{"compound": "Ru4Hf3P4", "space_group": "Immm, No. 71", "method": "DFT-r2SCAN", "average Bader charge of Hf [e]": 1.72, "average Bader charge of Ru [e]": -0.38, "average Bader charge of P [e]": -0.91}